Simulation summary

[DFT (r2SCAN)] CdHg2SeTe2 (Imm2), neutral Te interstitial, 30-atom cell, from the pure elements: formation enthalpy = 1.16 eV
[hybrid DFT (HSE06)] hexagonal ordered TaW0.5Mo0.5P2 (P-6m2), neutral Ta monovacancy, vs. pure elements, 32 atoms/cell (remark: doubtful: it includes the strain energy of another functional's geometry): formation enthalpy = 3.34 eV
[hybrid DFT (HSE06)] monoclinic Hf2Zr2Co2In5 (P2/m), neutral interstitial Zr, vs. pure elements, 33 atoms/cell (remark: doubtful: it includes the strain energy of another functional's geometry): formation enthalpy = 2.99 eV
[hybrid DFT (HSE06)] Na2PbMnCl6 (R3), neutral Mn-on-Cl antisite (site 2 of 2), 30-atom cell, from the pure elements: formation enthalpy = 4.89 eV
[DFT (PBEsol)] trigonal Ta6NbVC4 (P3m1), neutral interstitial vanadium, vs. pure elements, 48 atoms/cell: formation enthalpy = 3.30 eV
[DFT (r2SCAN)] rhombohedral Pd3NiSb8 (R-3), neutral C interstitial, vs. pure elements, 24 atoms/cell: formation enthalpy = 3.49 eV
[hybrid DFT (HSE06)] orthorhombic ScTeS (Cmcm), neutral O interstitial, vs. pure elements, 36 atoms/cell (remark: doubtful: it includes the strain energy of another functional's geometry): formation enthalpy = -2.28 eV
[r²SCAN+SOC] tetragonal NbRuPt2 (P4/mmm), neutral H interstitial, vs. pure elements, 32 atoms/cell: formation enthalpy = 0.65 eV
[DFT (r2SCAN)] orthorhombic Ta3Ir5 (Cmmm), neutral Ir monovacancy (site 2 of 3), supercell size: 32 atoms, chemical potential limit: Ir-rich: formation enthalpy = 3.04 eV
[SevenNet-0 (machine-learned potential)] tetragonal TaNb2Rh3 (P4/mmm), neutral Ta antisite on the Nb site, vs. pure elements, 24 atoms/cell: formation enthalpy = -0.14 eV
[PBEsol+D3(BJ)] monoclinic Lu2GeSiO7 (Cm), neutral H interstitial, vs. pure elements, 33 atoms/cell (remark: doubtful: it includes the strain energy of another functional's geometry): formation enthalpy = 1.85 eV
[hybrid DFT (HSE06)] MgScAu4Al2 (R-3m), neutral Au-on-Al antisite, 32-atom cell, from the pure elements (remark: doubtful: it includes the strain energy of another functional's geometry): formation enthalpy = 0.20 eV